Computed values

additional copper atom in the amorphous W$_{4}$N matrix, initially placed in the largest voids and relaxed, averaged over sites; r²SCAN (remark: this method missed its lab check; a learned potential made the glass; the glass settled further at some sites; single hops understate the barrier to diffusion); barrier of the easiest single hop 1.59 eV; solution energy at the easiest hop's saddle (against bulk Cu) 2.80 eV
additional tin atom in the amorphous Ta$_{2}$N matrix, initially placed in the largest voids and relaxed, averaged over sites; PBEsol on r²SCAN geometries (remark: the same calculation in r2SCAN missed its lab check; a learned potential made the glass; the glass settled further at some sites; single hops understate the barrier to diffusion); barrier of the easiest single hop 2.18 eV; solution energy at the easiest hop's saddle (against bulk Sn) 3.00 eV
additional iridium atom in the amorphous Ru$_{50}$Ta$_{50}$ matrix, initially placed in the largest voids and relaxed, averaged over sites; RPBE on r²SCAN geometries (remark: the same calculation in r2SCAN missed its lab check; a learned potential made the glass; single hops understate the barrier to diffusion); barrier of the easiest single hop 0.96 eV
additional silicon atom in the amorphous Ta$_{50}$Si$_{20}$N$_{30}$ matrix, initially placed in the largest voids and relaxed, averaged over sites; PBEsol on r²SCAN geometries (remark: the same calculation in r2SCAN missed its lab check; a learned potential made the glass; the glass settled further at some sites; single hops understate the barrier to diffusion); barrier of the easiest single hop 1.34 eV; solution energy at the easiest hop's saddle (against bulk Si) 1.76 eV
additional sodium atom in the amorphous WN matrix, initially placed in the largest voids and relaxed, averaged over sites; r²SCAN (remark: this method missed its lab check; a learned potential made the glass; other atoms move most in some hops; single hops understate the barrier to diffusion); barrier of the easiest single hop 2.60 eV; solution energy at the easiest hop's saddle (against bulk Na) 2.26 eV
an extra W atom in amorphous Ti38B25N37, relaxed from the largest voids, mean over sites; RPBE on r²SCAN geometries (remark: the same calculation in r2SCAN missed its lab check; a learned potential made the glass; the glass settled further at some sites; single hops understate the barrier to diffusion); barrier of the easiest single hop 2.33 eV; solution energy at the easiest hop's saddle (against bulk W) 3.27 eV
an extra Ir atom in amorphous W2C, relaxed from the largest voids, mean over sites; PBEsol on r²SCAN geometries (remark: the same calculation in r2SCAN missed its lab check; a learned potential made the glass; the glass settled further at some sites; other atoms move most in some hops; single hops understate the barrier to diffusion); barrier of the easiest single hop 1.95 eV; solution energy at the easiest hop's saddle (against bulk Ir) 2.36 eV
additional aluminum atom in the amorphous W$_{36}$Si$_{14}$N$_{50}$ matrix, initially placed in the largest voids and relaxed, averaged over sites; RPBE on r²SCAN geometries (remark: the same calculation in r2SCAN missed its lab check; a learned potential made the glass; the glass settled further at some sites; single hops understate the barrier to diffusion); barrier of the easiest single hop 1.20 eV; solution energy at the easiest hop's saddle (against bulk Al) 0.45 eV